Calculated properties

r2SCAN run on SrCo4In2Ge4 [I-42m, #121] finished: m*_DOS (electrons) = 8.8 m_0, effective density of states in the conduction band at room temperature = 6.6e+20 cm⁻³, gap to the next-higher conduction band = 0.00 eV, mh* = 1.0 m_0, DOS effective mass m*_DOS (holes) = 2.7 m_0, effective density of states at the valence band edge at room temperature = 1.1e+20 cm⁻³
r2SCAN run on CaSnO3 [P21/c, #14] finished: m*_DOS (electrons) = 0.38 m_0, effective density of states in the conduction band at room temperature = 5.9e+18 cm⁻³, gap to the next-higher conduction band = 2.58 eV, mh* = 4.9 m_0, DOS effective mass m*_DOS (holes) = 10 m_0, effective density of states at the valence band edge at room temperature = 8.2e+20 cm⁻³
r2SCAN+rVV10 run on Cs8O3Br2 [C2/m, #12] finished: m*_DOS (electrons) = 0.45 m_0, effective density of states in the conduction band at room temperature = 7.6e+18 cm⁻³, gap to the next-higher conduction band = 0.93 eV, mh* = 8.2 m_0, DOS effective mass m*_DOS (holes) = 9.5 m_0, effective density of states at the valence band edge at room temperature = 7.3e+20 cm⁻³
r2SCAN+rVV10 run on C6H9ClN2 [P-1, #2] finished: m*_DOS (electrons) = 4.3 m_0, effective density of states in the conduction band at room temperature = 2.2e+20 cm⁻³, gap to the next-higher conduction band = 0.06 eV, mh* = 2.6 m_0, DOS effective mass m*_DOS (holes) = 2.8 m_0, effective density of states at the valence band edge at room temperature = 1.1e+20 cm⁻³
r2SCAN+rVV10 run on Cs2TaSeCl5 [I4mm, #107] finished: m*_DOS (electrons) = 3.0 m_0, effective density of states in the conduction band at room temperature = 1.3e+20 cm⁻³, gap to the next-higher conduction band = 0.48 eV, mh* = 1.8 m_0, DOS effective mass m*_DOS (holes) = 2.8 m_0, effective density of states at the valence band edge at room temperature = 1.2e+20 cm⁻³
r2SCAN+rVV10 run on Li2SrHfCl8 [P-1, #2] finished: m*_DOS (electrons) = 3.3 m_0, effective density of states in the conduction band at room temperature = 1.5e+20 cm⁻³, gap to the next-higher conduction band = 0.20 eV, mh* = 3.5 m_0, DOS effective mass m*_DOS (holes) = 4.0 m_0, effective density of states at the valence band edge at room temperature = 2e+20 cm⁻³
r2SCAN+rVV10 run on C6H7CdI2NO [P-1] finished: m*_DOS (electrons) = 4.6 m_0, effective density of states in the conduction band at room temperature = 2.4e+20 cm⁻³, gap to the next-higher conduction band = 0.14 eV, mh* = 2.1 m_0, DOS effective mass m*_DOS (holes) = 4.5 m_0, effective density of states at the valence band edge at room temperature = 2.4e+20 cm⁻³
r2SCAN+U run on Li3CoMnO6 [C2] finished: m*_DOS (electrons) = 4.5 m_0, effective density of states in the conduction band at room temperature = 2.4e+20 cm⁻³, E(next same-spin CB) − E(lowest CB) = 0.23 eV, energy offset to the CBM of the other spin channel = 0.70 eV, mh* = 2.4 m_0, DOS effective mass m*_DOS (holes) = 2.4 m_0
r2SCAN+U run on RbU(PO4)2 [P-3m1, #164] finished: m*_DOS (electrons) = 7.2 m_0, effective density of states in the conduction band at room temperature = 4.8e+20 cm⁻³, E(next same-spin CB) − E(lowest CB) = 0.07 eV, energy offset to the CBM of the other spin channel = 0.24 eV, DOS effective mass m*_DOS (holes) = 26 m_0, effective density of states at the valence band edge at room temperature = 3.4e+21 cm⁻³
r2SCAN+rVV10 run on Rb3Y3PuS8 [R-3m] finished: m*_DOS (electrons) = 6.6 m_0, effective density of states in the conduction band at room temperature = 4.2e+20 cm⁻³, E(next same-spin CB) − E(lowest CB) = 0.09 eV, energy offset to the CBM of the other spin channel = 1.15 eV, mh* = 2.1 m_0, DOS effective mass m*_DOS (holes) = 2.1 m_0
r2SCAN run on SrDyAl3O7 [Cmm2, #35] finished: m*_DOS (electrons) = 0.46 m_0, effective density of states in the conduction band at room temperature = 7.7e+18 cm⁻³, gap to the next-higher conduction band = 1.13 eV, mh* = 5.9 m_0, DOS effective mass m*_DOS (holes) = 8.0 m_0, effective density of states at the valence band edge at room temperature = 5.7e+20 cm⁻³
r2SCAN run on LaSbO4 [P21/c] finished: m*_DOS (electrons) = 0.65 m_0, effective density of states in the conduction band at room temperature = 1.3e+19 cm⁻³, gap to the next-higher conduction band = 1.63 eV, mh* = 4.3 m_0, DOS effective mass m*_DOS (holes) = 6.0 m_0, effective density of states at the valence band edge at room temperature = 3.7e+20 cm⁻³